Simulation summary

PBEsol run on YScMn2CSi2 (space group Cm), (010) surface, 7.4 Å film finished: net magnetic moment μ = 0.40 μB/atom
HSE06 run on Cs2LiDyBr6 (space group P4/mmm) finished: net magnetic moment μ = 0.50 μB/atom
PBEsol run on tetragonal Cs2MoOCl5 (space group I4mm), (100) slab, 3.6 Å thick layer finished: net magnetic moment μ = 0.11 μB/atom
PBEsol run on intermetallic Fe2Pd8Au, thin (001)-oriented layer, thickness: approx. 12 Å, indexing: ordered cell finished: net magnetic moment μ = 0.82 μB/atom